Computed values

When Li3Al2 (space group R-3m) is calculated with r2SCAN, quasi-harmonic to first order, the mean linear thermal expansion at 300 K by r2SCAN is 25.4 10⁻⁶/K, the mean Grüneisen parameter at 300 K by r2SCAN is 1.28, the thermal pressure coefficient at 300 K by r2SCAN is 2.81 MPa/K, the thermal expansion along a at 300 K by r2SCAN is 21.5 10⁻⁶/K, the thermal expansion along b at 300 K by r2SCAN is 21.5 10⁻⁶/K and the thermal expansion along c at 300 K by r2SCAN is 33.2 10⁻⁶/K. We ran r2SCAN on strontium lanthanum iridium oxide (Sr₂LaIrO₆) (space group R3̄) and found that its largest atomic moment is 0.89 μB, its magnetisation is 0.16 T, its size of the spin polarisation at Fermi level is 100 % and its lead of parallel spins over the best other order is 12 meV per magnetic atom. We ran r2SCAN on Li6RhIn (space group Amm2) and found that its energy of formation is -0.2 eV per atom. Experiment gives BaPd5 (P6/mmm) a density of 9.66 g/cm³ (CaCu5 type, X-ray density, X-ray powder diffraction). We ran r2SCAN on BaPd5 (space group P6/mmm) and found that its density is 9.58 g/cm³, its energy above competing phases is -15 meV/atom, its cohesive energy is 4.12 eV/atom and its states at Fermi level is 0.91 per eV per atom.